Computed values

baddeleyite-type HfO$_{2}$, complex formed by a lanthanum-for-hafnium substitution and a carbon-for-oxygen substitution (LaHf–CO), on the O site with 3 Hf neighbours at a mean 2.08 Å, net spin 1 μB at charge +2 and 2 μB at charge +1, in a metastable form at charge +2 / DD-r2SCAN (remark: it has rearranged away from the named sites; one charge is never the lowest (negative U); such values missed their lab check) / FWHM at 0 K of the luminescence from electron capture by a centre of charge +2: 0.61 eV
monoclinic ZrO$_{2}$, selenium-for-oxygen substitution (SeO), on the O site with 3 Zr neighbours at a mean 2.09 Å, net spin 0 μB at charge +4 and 1 μB at charge +3, in a metastable form at charge +4 / r2SCAN meta-GGA (remark: it has rearranged away from the named sites; one charge is never the lowest (negative U); such values missed their lab check) / FWHM at 0 K of the luminescence from electron capture by a centre of charge +4: 0.50 eV
α-quartz SiO2 (P3221), interstitial B, net spin 1 μB at charge +2 and 0 μB at charge +1, in a metastable form at charge +2 / HSE06 hybrid DFT (remark: one charge is never the lowest (negative U); such values missed their lab check) / FWHM at 0 K of the luminescence from electron capture by a centre of charge +2: 0.77 eV
beta-Ga2O3 (C2/m), Be on Ga's site next to a vacancy of O, on the Ga site with 6 O neighbours at a mean 2.00 Å and the O site with 3 Ga neighbours at a mean 1.87 Å, net spin 1 μB at charge 0 and 0 μB at charge -1, in a metastable form at charge 0 / HSE06 hybrid DFT (remark: one charge is never the lowest (negative U); the host also self-traps holes; such values missed their lab check) / FWHM at 0 K of the luminescence from hole capture by a centre of charge -1: 0.51 eV
beta-SiC, tungsten-for-silicon substitution (WSi), net spin 0 μB at charge +2 and 1 μB at charge +1 / HISS (remark: such values missed their lab check) / FWHM at 0 K of the luminescence from electron capture by a centre of charge +2: 0.42 eV / FWHM at 0 K of the luminescence from hole capture by a centre of charge +1: 0.43 eV
cubic diamond (C), substitutional chlorine dopant (ClC), net spin 2 μB at charge -1 and 1 μB at charge -2 / HISS (remark: such values missed their lab check) / FWHM at 0 K of the luminescence from hole capture by a centre of charge -2: 0.27 eV
ordered Hf$_{0.5}$Zr$_{0.5}$O$_{2}$ (Pc), complex formed by a vacant oxygen site and a scandium-for-hafnium substitution (VO–ScHf), on the O site with 2 Hf + 1 Zr neighbours at a mean 2.11 Å, net spin 1 μB at charge -2 and 0 μB at charge -3, in a metastable form at charge -2 / HSE06 hybrid DFT (remark: the pair isn't bound at some charges; the host also self-traps holes; such values missed their lab check) / FWHM at 0 K of the luminescence from hole capture by a centre of charge -3: 0.42 eV
alpha-Al$_{2}$O$_{3}$ (R$\bar{3}$c), iron in an interstitial position (Fe$_{\mathrm{i}}$), net spin 2 μB at charge +4 and 1 μB at charge +3 / HISS (remark: an unsure charge correction; such values missed their lab check) / FWHM at 0 K of the luminescence from electron capture by a centre of charge +4: 0.73 eV
hexagonal La$_{2}$O$_{3}$ (P$\bar{3}$m1), tin-for-lanthanum substitution (SnLa), net spin 1 μB at charge 0 and 0 μB at charge -1 / r2SCAN meta-GGA (remark: one charge is never the lowest (negative U); the host also self-traps holes; such values missed their lab check) / FWHM at 0 K of the luminescence from hole capture by a centre of charge -1: 0.46 eV
AlN, complex formed by a vacant nitrogen site and a germanium-for-aluminum substitution (VN–GeAl), net spin 1 μB at charge +1 and 0 μB at charge 0 / DD-r2SCAN (remark: such values missed their lab check) / FWHM at 0 K of the luminescence from electron capture by a centre of charge +1: 0.53 eV / FWHM at 0 K of the luminescence from hole capture by a centre of charge 0: 0.52 eV
InGaZnO$_{4}$ (P2/m), complex formed by the oxygen self-interstitial and a hafnium-for-indium substitution (O$_{\mathrm{i}}$–Hf$_{\mathrm{In}}$), with its cations ordered, on the In site with 6 O neighbours at a mean 2.19 Å, net spin 1 μB at charge +2 and 0 μB at charge +1 / DD-r2SCAN (remark: such values missed their lab check) / FWHM at 0 K of the luminescence from electron capture by a centre of charge +2: 0.57 eV
rutile (TiO$_{2}$), mercury-for-titanium substitution (HgTi), net spin 1 μB at charge +1 and 0 μB at charge 0 / HISS (remark: one charge is never the lowest (negative U); depends on the cell's size; such values missed their lab check) / FWHM at 0 K of the luminescence from electron capture by a centre of charge +1: 0.61 eV
beta-Si$_{3}$N$_{4}$, complex formed by hydrogen in an interstitial position and a titanium-for-silicon substitution (H$_{\mathrm{i}}$–Ti$_{\mathrm{Si}}$), net spin 0 μB at charge +1 and 1 μB at charge 0, in a metastable form at charge 0 / HSE06 hybrid DFT (remark: such values missed their lab check) / FWHM at 0 K of the luminescence from electron capture by a centre of charge +1: 0.60 eV / FWHM at 0 K of the luminescence from hole capture by a centre of charge 0: 0.59 eV
GaN, complex formed by a vacant gallium site and a germanium-for-gallium substitution (VGa–GeGa), net spin 1 μB at charge -1 and 0 μB at charge -2 / HISS (remark: such values missed their lab check) / FWHM at 0 K of the luminescence from electron capture by a centre of charge -1: 0.46 eV / FWHM at 0 K of the luminescence from hole capture by a centre of charge -2: 0.44 eV